| formula | method | remark | result |
|---|---|---|---|
| amorphous silicon-carbon-hydrogen (75 at.% Si, 5 at.% C and 20 at.% H, 2.167 g/cm3) | r²SCAN+rVV10 | a learned potential made the glass | Young's modulus 91.5 GPa; mean coordination 3.99; mean bond length 2.325 Å; formation energy 0.208 eV/atom; pressure 1.6 GPa |
| amorphous silicon-carbon-hydrogen (38 at.% Si, 53 at.% C and 9 at.% H, 2.538 g/cm3) | r²SCAN+rVV10 | a learned potential made the glass | Young's modulus 237 GPa; mean bond length 1.874 Å; formation energy 0.258 eV/atom; pressure -6.1 GPa |
| amorphous C7H3 (2.425 g/cm3) | r²SCAN+rVV10 | a learned potential made the glass | Young's modulus 358 GPa; mean coordination 3.50; mean bond length 1.492 Å; formation energy 0.307 eV/atom; pressure 15 GPa |
| amorphous SiN (atomic ratio Si:N = 50:50, 3.029 g/cm3) | r²SCAN+rVV10 | a learned potential made the glass | Young's modulus 256 GPa; mean bond length 1.834 Å; formation energy -0.855 eV/atom; pressure -0.46 GPa |
| amorphous Si0.73H0.18O0.09 (2.232 g/cm3) | r²SCAN+rVV10 | a learned potential made the glass | Young's modulus 94.0 GPa; mean coordination 3.78; mean bond length 2.257 Å; formation energy -0.164 eV/atom; pressure 2.1 GPa |
| amorphous silicon-boron-carbon-hydrogen (15 at.% Si, 10 at.% B, 43 at.% C and 32 at.% H, 2.327 g/cm3) | r²SCAN+rVV10 | a learned potential made the glass | Young's modulus 195 GPa; mean bond length 1.733 Å; formation energy 0.145 eV/atom; pressure 7.1 GPa |
| amorphous boron-nitrogen-hydrogen (68 at.% B, 5 at.% N and 27 at.% H, 1.439 g/cm3) | r²SCAN+rVV10 | a learned potential made the glass | Young's modulus 82.3 GPa; mean coordination 5.59; mean bond length 1.767 Å; formation energy 0.00567 eV/atom; pressure -1.5 GPa |
| amorphous B-Si-N (37 at.% Si and 24 at.% N, balance B, 2.796 g/cm3) | r²SCAN+rVV10 | a learned potential made the glass | Young's modulus 231 GPa; mean coordination 4.25; mean bond length 1.871 Å; formation energy -0.205 eV/atom; pressure 5.5 GPa |
| amorphous silicon-boron-carbon-hydrogen (47 at.% Si, 26 at.% B, 16 at.% C and 11 at.% H, 2.463 g/cm3) | r²SCAN+rVV10 | a learned potential made the glass | Young's modulus 165 GPa; mean bond length 2.021 Å; formation energy 0.268 eV/atom; pressure -0.12 GPa |
| amorphous C-Si (38 at.% Si, balance C, 2.216 g/cm3) | r²SCAN+rVV10 | a learned potential made the glass | Young's modulus 167 GPa; mean bond length 1.833 Å; formation energy 0.480 eV/atom; pressure -5.1 GPa |
| amorphous silicon-carbon-hydrogen (38 at.% Si, 38 at.% C and 24 at.% H, 2.109 g/cm3) | r²SCAN+rVV10 | a learned potential made the glass | Young's modulus 142 GPa; mean bond length 1.915 Å; formation energy 0.0950 eV/atom; pressure -6.1 GPa |
| amorphous Si-B-C-N (31 at.% B, 25 at.% C and 11 at.% N, balance Si, 2.683 g/cm3) | r²SCAN+rVV10 | a learned potential made the glass | Young's modulus 259 GPa; mean bond length 1.841 Å; formation energy -0.00260 eV/atom; pressure -1.7 GPa |
| amorphous B56H33Si11 at 1.923 g/cm³ | r²SCAN+rVV10 | a learned potential made the glass | Young's modulus 127 GPa; mean coordination 5.76; mean bond length 1.841 Å; formation energy 0.101 eV/atom; pressure 5.4 GPa |
| amorphous carbon-hydrogen (59 at.% C and 41 at.% H, 2.539 g/cm3) | r²SCAN+rVV10 | a learned potential made the glass | Young's modulus 414 GPa; mean coordination 3.78; mean bond length 1.496 Å; formation energy 0.289 eV/atom; pressure 33 GPa |
| amorphous silicon-carbon-hydrogen (32 at.% Si, 58 at.% C and 10 at.% H, 2.137 g/cm3) | r²SCAN+rVV10 | a learned potential made the glass | Young's modulus 155 GPa; mean bond length 1.807 Å; formation energy 0.367 eV/atom; pressure -3.0 GPa |
| amorphous B46H27N27 at 2.744 g/cm³ | r²SCAN+rVV10 | a learned potential made the glass | Young's modulus 454 GPa; mean coordination 4.35; mean bond length 1.598 Å; formation energy -0.355 eV/atom; pressure 30 GPa |